Lu0.25Bi0.75VO4 [I41/a], random alloy by r²SCAN => formation energy -2.39 eV per atom
(Lu0.25Dy0.75)2O3 [Ia-3, #206], disordered solid solution by r²SCAN => formation energy -3.90 eV per atom
Cu2Cd0.5Zn0.5GeSe4 [I-42m], random alloy by r²SCAN => formation energy -0.42 eV per atom
orthorhombic Hf6C4As [Cmcm, #63] by r²SCAN => formation energy -1.07 eV per atom
monoclinic SbAs2P [Pm, #6] by r²SCAN+rVV10 => formation energy 0.08 eV per atom
monoclinic NaAg2TcF8 [P2/m, #10] by r²SCAN+rVV10 => formation energy -2.07 eV per atom
Fe0.75Mn0.25Si [P213], random alloy by r²SCAN => formation energy -0.29 eV per atom
As2Te1.889Se1.111 [C2/m, #12], disordered solid solution by r²SCAN+rVV10 => formation energy -0.04 eV per atom
tetragonal Ag2BeCl4 [I-42m, #121] by r²SCAN+rVV10 => formation energy -1.08 eV per atom
NbV0.25P0.75O5 [Pnma, #62], disordered solid solution by r²SCAN => formation energy -2.69 eV per atom
V3SeTe3 [C2/m], random alloy by r²SCAN => formation energy -0.69 eV per atom
Ca4Al6O13 [I-43m] by r²SCAN => formation energy -3.28 eV per atom